DFT results

We ran DFT-HSE06 on orthorhombic potassium metastannate in Pnma, orthorhombic and found that its theoretical smallest direct band-gap energy E$_{g}$,dir is 3.94 eV.
We ran r2SCAN+rVV10 on monoclinic ZnC$_{2}$N$_{4}$H$_{2}$ in P2$_{1}$/c, monoclinic and found that its theoretical energy band gap is 3.7 eV.
We ran DFT-r2SCAN on tetragonal lead actinium telluride PbAcTe in I4/mmm, tetragonal and found that its theoretical density is 8.61 g/cm3, its energy above the convex hull of competing phases is 69 meV/atom, its cohesive energy of the solid is 4.10 eV per atom and its DOS at the Fermi level is 0.53 per eV per atom.
When Cs2NaGaP2 in Ibam is calculated with r2SCAN+rVV10, the theoretical density is 4.07 g/cm3, the energy above the convex hull of competing phases is -47 meV/atom and the cohesive energy of the solid is 2.76 eV per atom. In experiments on Cs2NaGaP2 (phase not stated), the density is 4.01 g/cm³ (orthorhombic, X-ray density).
When monoclinic rubidium metazirconate in C2/m, monoclinic is calculated with DFT-r2SCAN, the mean atomic volume is 17 Å^3/atom.
When orthorhombic barium magnesium bismuth antimonide BaMg$_{2}$BiSb in Cmcm, orthorhombic is calculated with DFT-r2SCAN, the theoretical energy band gap is 0.7 eV.
When rhombohedral cesium copper silicide CsCu$_{2}$Si in R$\bar{3}$m, rhombohedral is calculated with DFT-r2SCAN, the formation energy from the elements is -0.1 eV per atom.
We ran r2SCAN+rVV10 on K2BrClF2 in C2/m and found that its theoretical density is 2.37 g/cm3, its energy above the convex hull of competing phases is 52 meV/atom and its cohesive energy of the solid is 3.06 eV per atom.
We ran r2SCAN+rVV10 on orthorhombic barium yttrium selenide BaY$_{2}$Se$_{4}$ in Pnma, orthorhombic and found that its theoretical Kane energy E$_{P}$ of the lowest direct interband transition is 0.00 eV.
When trigonal silver oxide Ag$_{3}$O in P$\bar{3}$1m, trigonal is calculated with phonons alone in PBEsol, at 300 K, the electronic mean free path ℓ at room temperature is 11.6 nm.
When orthorhombic DySbOS$_{2}$ in Pmn2$_{1}$, orthorhombic is calculated with DFT-HSE06 (remark: 4f levels left out), the theoretical energy band gap is 0.5 eV.
We ran DFT-r2SCAN on cubic thallium monoselenide in Pm$\bar{3}$m, cubic and found that its formation energy from the elements is -0.1 eV per atom. In experiments on TlSe (I4/mcm), the formation enthalpy is -61.3 kJ/mol (298 K).
When orthorhombic cesium barium lutetium sulfide CsBa$_{2}$LuS$_{4}$ in Cmmm, orthorhombic is calculated with DD-r2SCANH with spin-orbit coupling, the theoretical energy band gap is 3.6 eV.
When SrNi2Ge in P63/mmc is calculated with DFT-r2SCAN, the r2SCAN resistivity of a square wire of width 8 nm at room temperature is 13.7 micro-ohm cm.
We ran DFT-r2SCAN on tetragonal yttrium cobalt boride YCo$_{2}$B$_{2}$ in I4/mmm, tetragonal and found that its r2SCAN resistivity of a square wire of width 8 nm at room temperature is 21.7 micro-ohm cm.
We ran r2SCAN+rVV10 on tetragonal gallium aluminum antimonide Ga$_{3}$AlSb$_{4}$ in I$\bar{4}$2m, tetragonal and found that its theoretical Kane energy E$_{P}$ of the lowest direct interband transition is 14.07 eV.
When orthorhombic zirconium chromium boride ZrCrB$_{4}$ in Cmmm, orthorhombic is calculated with DFT-PBE, the maximum local magnetic moment is 0.74 μ_B, the volume magnetization μ$_{0M}$ is 0.00 T, the magnitude of the spin polarisation of the Fermi-level density of states is 0.0 % and the lowest energy among non-FM spin configurations, referenced to FM is -30 meV per magnetic atom.
When tetragonal AcTeS in I4/mmm, tetragonal is calculated with r2SCAN, for the best-conducting or the mean polarisation, the lowest plasmon energy (best-conducting or mean polarization) is 2.60 eV.
When hexagonal bismuth aluminum telluride BiAlTe$_{3}$ in P6$_{3}$mc, hexagonal is calculated with r2SCAN+D4, the mean atomic volume is 35 Å^3/atom.
We ran linear response in PBEsol on tetragonal radium gold hydride RaAuH$_{2}$ in P4/mbm, tetragonal and found that its electron-phonon coupling parameter λ$_{el}$-ph is 0.77.
When rhombohedral aluminum hafnium nitride Al$_{2}$Hf$_{5}$N$_{3}$ in R$\bar{3}$m, rhombohedral is calculated with DFT-r2SCAN, the total magnetic moment per atom is 0.0 μB per atom.
We ran r2SCAN+rVV10 on Sr3O2I2 in C2/m and found that its energy separation between the highest and second-highest valence bands at the VBM k-point is 0.52 eV, its closest approach in energy of the next band to the lowest conduction band in the vicinity of the CBM is 0.86 eV, its minimum VB1–VB2 splitting over states near the VBM is 0.30 eV, its energy of the lowest opposite-spin conduction state above the conduction band minimum is 0.00 eV, its absolute VBM offset between spin channels is 0.00 eV and its average effective mass of the heavier carrier is 7.05 m_e.
We ran DFT-r2SCAN on tetragonal Ca-Sc compound CaSc$_{2}$ in I4/mmm, tetragonal and found that its formation energy from the elements is 0.2 eV per atom.
We ran BEEF-vdW against the same mixture on hexagonal Sc$_{2}$NS in P6$_{3}$/mmc, hexagonal (compare: mixture) and found that its reaction energy for formation from competing phases with the BEEF-vdW functional is 22 meV/atom.
When TaO(PO4) in Imm2 is calculated with DFT-HSE06, the formation energy from the elements is -2.7 eV per atom.
We ran vdW-DF3-opt2 on rhombohedral MoN$_{2}$H$_{2}$ in R3m, rhombohedral and found that its formation energy from the elements is -0.6 eV per atom.
When tetragonal LaYO$_{2}$I$_{2}$ in P4mm, tetragonal (anion: I) is calculated with r2SCAN+D4, the reaction energy for hydrolysis to HI is 0.27 eV per H₂O.
When monoclinic lead platinum fluoride PbPtF$_{8}$ in C2, monoclinic is calculated with DFT-HSE06, the theoretical energy band gap is 3.0 eV.
When orthorhombic lutetium copper sulfide LuCuS$_{2}$ in Pnma, orthorhombic is calculated with a calculation of effective masses (r2SCAN on HSE06's structure, without spin-orbit coupling), the mean hole effective mass m$_{h}$* is 1.39 m_e, the DOS effective mass of electrons m$_{de}$ is 1.82 m_e, the effective electron mass m$_{n}$* in the direction of lowest mass is 0.31 m_e, the heaviest principal electron mass is 3.12 m_e, the vertical energy gap from the conduction band edge to the next band up is 0.26 eV and the density of states effective mass of holes m$_{dh}$ is 1.96 m_e.
We ran DFT-r2SCAN on clinopyroxene calcium magnesium disilicate and found that its theoretical density is 3.27 g/cm3, its energy above the convex hull of competing phases is -16 meV/atom and its cohesive energy of the solid is 6.21 eV per atom. Experiment gives CaMgSi2O6 (C2/c) a density of 3.27 g/cm³ (diopside, 298 K, natural).
We ran DFT-r2SCAN on cubic scandium iridium silicide Sc$_{4}$Ir$_{7}$Si$_{6}$ in Im$\bar{3}$m, cubic and found that its theoretical density is 10.89 g/cm3, its energy above the convex hull of competing phases is -29 meV/atom, its cohesive energy of the solid is 6.66 eV per atom and its DOS at the Fermi level is 0.37 per eV per atom.
We ran DFT-r2SCAN on Pd2Hg2In in P4/mbm and found that its total magnetic moment per atom is 0.0 μB per atom.